{"compound": "tetragonal CaF₄Rb₂", "space_group": "I4/mmm, tetragonal", "system": "(001) face", "method": "DFT (r2SCAN)", "surface energy [J/m²]": 0.2}
{"compound": "tetragonal Fe₅Ni₃", "space_group": "P4/mmm, tetragonal", "system": "(101) face", "method": "DFT (r2SCAN)", "surface energy [J/m²]": 2.5}
{"compound": "Hf3Fe2Si3", "space_group": "Cmcm", "system": "(041) surface, no spin", "method": "DFT (LDA)", "surface energy [J/m²]": 2.4}
{"compound": "tetragonal AsCu₈", "space_group": "I4/mmm, tetragonal", "system": "(112) face", "method": "DFT (r2SCAN)", "surface energy [J/m²]": 1.3}
{"compound": "tetragonal Bi₂GaTe", "space_group": "P4/mmm, tetragonal", "system": "(110) face", "method": "r2SCAN+rVV10", "surface energy [J/m²]": 0.3}
{"compound": "tetragonal Au₅CaSc₄", "space_group": "P4/mmm, tetragonal", "system": "(001) face", "method": "DFT (r2SCAN)", "surface energy [J/m²]": 1.1}
{"compound": "hexagonal N₂Sc₃Tl", "space_group": "P6₃/mmc, hexagonal", "system": "(101̄0) face", "method": "r2SCAN+rVV10", "surface energy [J/m²]": 1.6}
{"compound": "V5Ge", "space_group": "Cmmm", "system": "(001) surface", "method": "DFT (r2SCAN)", "surface energy [J/m²]": 2.6}
{"compound": "tetragonal BeSb₂Si", "space_group": "I4̄2d, tetragonal", "system": "(001) face", "method": "r2SCAN+rVV10", "surface energy [J/m²]": 1.1}
{"compound": "scheelite O₄SrW", "space_group": "I4₁/a, tetragonal", "system": "(112) face", "method": "r2SCAN+rVV10", "surface energy [J/m²]": 0.8}
{"compound": "SrAu4Cd2", "space_group": "I4/mmm", "system": "(103) surface", "method": "DFT (r2SCAN)", "surface energy [J/m²]": 0.8}
{"compound": "monoclinic Br₂GdI", "space_group": "C2/m, monoclinic", "system": "(001) face", "method": "r2SCAN+rVV10", "surface energy [J/m²]": 0.1}
{"compound": "hexagonal BGe₃Ta₅", "space_group": "P6₃/mcm, hexagonal", "system": "(0001) face", "method": "r2SCAN+rVV10", "surface energy [J/m²]": 2.5}
{"compound": "hexagonal Hf₃N₂Si", "space_group": "P6₃/mmc, hexagonal", "system": "(101̄1) face", "method": "DFT (r2SCAN)", "surface energy [J/m²]": 1.9}
{"compound": "ilmenite-type MnSnO3", "space_group": "R-3", "system": "(0001) surface", "method": "r2SCAN+U", "surface energy [J/m²]": 0.8}
{"compound": "orthorhombic BrO₄Y₃", "space_group": "Cmcm, orthorhombic", "system": "(010) face", "method": "DFT (r2SCAN)", "surface energy [J/m²]": 1.0}